carbon-depositing step CNH* → NH* + C* on the (110) face of tungsten by optB88-vdW//rev-vdW-DF2 (remark: the same calculation in rev-vdW-DF2 missed its lab check) → E_TS − E_IS, with the adsorbed reactant as initial state 0.87 eV
gas-phase reaction Li(NEt2) → Li + NEt2 by ωB97M-V//PBE0-D3(BJ) (remark: not checked against measurements) → bond-breaking enthalpy at 298 K 251.8 kJ mol⁻¹, ΔG_rxn at 298 K and 1 bar 216 kJ mol⁻¹, ΔG_rxn at 500 K and 1 bar 191 kJ mol⁻¹, ΔG_rxn at 700 K and 1 bar 166 kJ mol⁻¹
Sc,Ta co-doped antipolar orthorhombic Pbca Hf₀.₅Zr₀.₅O₂ with 12.5% Sc and 12.5% Ta on the cation sites, relaxed lattice parameters and positions (zero stress), one Hf₁₂Zr₁₂Sc₄Ta₄O₆₄ SQS, no configurational averaging by r²SCAN+rVV10 → Q_Bader(Sc), mean 2.13 e, Q_Bader(Hf), mean 2.73 e, Q_Bader(Zr), mean 2.69 e, Q_Bader(Ta), mean 3.04 e, Q_Bader(O), mean -1.34 e
Si, S(Si), charge +1, spin 1/2, about C3v symmetry, nucleus: Si with 3 Si at 2.35 Å and 1 S at 2.45 Å, with the most spin, mean of 3 alike by HSE06 (remark: the isotropic part lacks core polarization) → isotropic hyperfine constant a(²⁹Si) -27.5 MHz, anisotropic part b of the silicon-29 hyperfine interaction (where A∥ = a + 2b) -12.5 MHz
gas-phase reaction [La(vinyl)3]2 → 2 La(vinyl)3 by CCSD(T)//PBE0-D3(BJ) (remark: not checked against measurements) → dissociation enthalpy at 298 K 205.0 kJ mol⁻¹
bixbyite In₂O₃, Oᵢ, spin-polarized, total moment 1 μB at charge state -1 and 0 μB at charge state -2 by DD-r²SCAN (remark: one charge is never the lowest (negative U); the host also self-traps holes; such values missed their lab check) → E_em for hole capture at q = -2 (vertical, if radiative) 1.36 eV
SiF₃* → SiF₂* + F* on the Si/Ti-terminated C54-TiSi₂(131) surface (lattice parameters a < b < c) by harmonic transition-state theory on rev-vdW-DF2 (remark: this method missed its lab check on barriers) → log10 of the forward rate constant in s⁻¹ at 200 °C 11.6, log10 of the forward rate constant in s⁻¹ at 300 °C 11.8, log10 of the forward rate constant in s⁻¹ at 400 °C 11.9, log10 of the backward rate constant in site⁻¹ s⁻¹ at 300 °C and unit coverages 7.0
CH2CHCH2 adsorbed on Si-terminated CoSi2(111) by RPBE//rev-vdW-DF2 (remark: the same calculation in rev-vdW-DF2 missed its lab check) → formation energy (reference species: CH₄(g), H₂(g)) 3.50 eV
[Pd(C₂O₄)(H₂O)₂](aq), square planar, singlet, ligand bound by 2 carboxyl O; ligand, in any protonation state: oxalate by B3LYP-D4/C-PCM with 12 explicit outer waters → ⟨r(Pd–O_carboxyl)⟩ 2.006 angstrom, Pd–water bond distance (avg.) 2.058 angstrom, number of hydrogen bonds donated to outer-sphere water molecules 4, hydrogen-bond number N_HB (donor: outer waters, acceptor: solute) 5
free-standing (100) film of 6 cation layers cut from body-centred tetragonal (P42/mnm) ZnO, Miller indices referred to a 5.5 × 5.5 × 3.3 Å cell, clean surface by one-shot HSE06 on r²SCAN+rVV10 orbitals and geometries (remark: not checked against measurements) → E_surf (mean of both faces) 0.67 J/m2, energy referenced to the bulk hexagonal wurtzite (P63mc) crystal 175.3 meV per cation, energy of the crystal that it was cut from relative to the bulk wurtzite (P63mc) phase 50.7 meV per cation
breaking of the Si-O bond in a cluster model of SiO₂, Si(OSiH₃)(OH)₂-OSiH₃, by aqueous H₂O₂ along a pathway that preserves the latter's O-O bond, associative attack at 1 molar etchant, with 3 more water molecules included explicitly by PBE0-D3(BJ)/SMD//B3LYP-D4 (remark: this method missed its lab check) → ΔG‡ at 25 °C (maximum rise in G from the reactants or any prior minimum) 86.3 kJ mol⁻¹, per-bond log10 TST rate (rate in s⁻¹) for 1 M etchant at T = 25 °C -2.3
Al(CH3)Cp adsorbed on Al-terminated θ-CuAl2(001) by r²SCAN+rVV10//rev-vdW-DF2 (remark: the same calculation in rev-vdW-DF2 missed its lab check; a bond is so stretched that an adsorbate may be little more than its pieces) → energy of formation from Al(s), CH₄(g) and H₂(g) 6.39 eV